DFT results

crystal, functional, nearest-neighbor Pt distance at the saddle point of the minimum-barrier hop [angstrom], height above the topmost atom of the clean surface at the saddle point of the lowest-barrier hop [angstrom], Bader charge in the transition state (TS) of the easiest hop [e], magnitude of the Hirshfeld atomic spin population N↑ − N↓ of the adatom at the easiest hop's saddle point [Bohr magnetons]
lone Ru adatom on 1.5% biaxially compressed Pt(111), r2SCAN+rVV10, 2.43, 1.86, 0.56, 2.92